Calculated properties

We ran hybrid DFT (HSE06) on Al on the Mg site in rutile magnesium difluoride (remark: this charge state isn't settled) and found that its minimum Al–F interatomic distance in charge state +1 is 1.82 Å, its off-center displacement of Al (charge state +1) is 0.01 Å, its minimum Al–F interatomic distance in charge state -1 is 2.15 Å and its off-center displacement of Al (charge state -1) is 0.27 Å.